Calculated properties

With r²SCAN+SOC, we obtain for Os2B3 (10-10) (P63/mmc) (5.1 Å thin film) (remark: doubtful: it includes the strain energy of another functional's geometry) a surface energy of 2.73 J/m2. With PBEsol, we obtain for the (0001) surface of In2Te3 (R-3c) (13.3 Å film) a surface energy of 0.09 J/m2. Calculations on BiHfMg (100) (P4/nmm) (4.3 Å thin film) with PET-OMat-S (machine-learned potential) yield a surface energy of 0.98 J/m2. With HSE06, we obtain for GaCu2Y2 (100) (Immm) (8.2 Å thin film) (remark: doubtful: it includes the strain energy of another functional's geometry) a surface energy of 1.29 J/m2. Calculations on the (110) surface of Sc5RhGa4 (P4/mmm) (7.0 Å film) with MACE-MPA-0 (machine-learned potential) yield a surface energy of 1.20 J/m2. With BLYP, we obtain for BiLaO4 (001) (C2/c) (10.3 Å thin film) (remark: doubtful: it includes the strain energy of another functional's geometry) a surface energy of 0.71 J/m2. With HSE06, we obtain for SrGeOSe2 (100) (P212121) (9.3 Å thin film) a surface energy of 0.53 J/m2. With vdW-DF-C09, we obtain for IrV2Ti (110) (Ama2) (9.8 Å thin film) (remark: doubtful: it includes the strain energy of another functional's geometry) a surface energy of 3.51 J/m2. With HSEsol, we obtain for InNiCoHf (110) (F-43m) (6.6 Å thin film) (remark: doubtful: it includes the strain energy of another functional's geometry) a surface energy of 2.18 J/m2. With r²SCAN+D3(BJ)-ATM, we obtain for the (010) surface of Nb11Mo (Cmmm) (20.8 Å film) a surface energy of 2.52 J/m2. With HISS, we obtain for the (101) surface of CaSc4Zn5 (P4/mmm) (13.2 Å film) (remark: doubtful: it includes the strain energy of another functional's geometry) a surface energy of 1.46 J/m2. With r²SCAN, we obtain for the (11-20) surface of BaAuSn (P-6m2) (4.9 Å film) a surface energy of 0.64 J/m2. With r²SCAN, we obtain for the (100) surface of MgAg2GeO4 (I-4) (10.0 Å film) a surface energy of 0.98 J/m2. Calculations on the (11-20) surface of Mg2Pd4AuBi (R-3m) (11.3 Å film) with HSE12s (remark: doubtful: it includes the strain energy of another functional's geometry) yield a surface energy of 0.92 J/m2. With PBEsol, we obtain for Pt2La2SbP (11-20) (P3m1) (8.8 Å thin film) a surface energy of 1.11 J/m2. Calculations on BiNiLa (110) (F-43m) (9.4 Å thin film) with rMS-RPBEl (remark: doubtful: it includes the strain energy of another functional's geometry) yield a surface energy of 0.88 J/m2. With SevenNet-0 (machine-learned potential), we obtain for Al3AuRu2 (110) (P4/mmm) (10.9 Å thin film) a surface energy of 1.47 J/m2. Calculations on SnZn5Ca6 (001) (Immm) (7.7 Å thin film) with HSE06 (remark: doubtful: it includes the strain energy of another functional's geometry) yield a surface energy of 0.71 J/m2. Calculations on the (111) surface of Hf6Al2N (Fm-3m) (10.0 Å film) with r²SCAN yield a surface energy of 1.99 J/m2. With PET-OMAD-S (machine-learned potential), we obtain for WSi3C4 (010) (Cm) (4.6 Å thin film) a surface energy of 2.23 J/m2. With SevenNet-0 (machine-learned potential), we obtain for Bi2ZnO6 (11-20) (P-31m) (10.9 Å thin film) a surface energy of 0.65 J/m2. Calculations on AgMgCl3 (10-11) (R-3) (10.7 Å thin film) with LDA (remark: doubtful: it includes the strain energy of another functional's geometry) yield a surface energy of 0.38 J/m2. Calculations on Pt3Fe2 (100) (Fdd2) (6.9 Å thin film) with MEAM (force field) yield a surface energy of 2.07 J/m2. Calculations on the (100) surface of BaAu2SnSb (I-4m2) (4.7 Å film) with PBEsol yield a surface energy of 0.65 J/m2.